Computed values

Calculations on trigonal Mn2CaSb2 (space group P-3m1) with N12 (remark: not the ground state) yield a calculated band gap of 0.00 eV. Calculations on trigonal Pt2SnS3Se3 (space group P3m1) (-2.4% biaxial strain in (0001), no Poisson relaxation) with GW (G0W0@PBEsol) yield a calculated band gap of 1.05 eV. Calculations on tetragonal TiSc2As3 (space group I4/mmm) with HSE06 yield a calculated band gap of 0.00 eV. Calculations on Hf5RhRu4 (space group P4/mmm) (+2% biaxial strain in the (001) plane) with PBEsol yield a calculated band gap of 0.00 eV. Calculations on rhombohedral Bi3PTe6 (space group R3m) with HSE06 yield a calculated band gap of 0.49 eV. Calculations on hexagonal Pb3Au2 (space group P63/mmc) (under biaxial strain of +1% in the (0001) plane) with PBEsol yield a calculated band gap of 0.00 eV. In experiments on unstrained Se (trigonal), the band gap is 1.8 eV (300 K, direct). With GW (G0W0@PBE), we obtain for orthorhombic elemental selenium (space group C2221) (+1% strain along [100], no Poisson relaxation) a calculated band gap of 1.49 eV. Calculations on triclinic Zn5Te2SSe2 (space group P1) (P1 chemical order, 67% hetero-pairs) with r²SCANh yield a calculated band gap of 2.42 eV.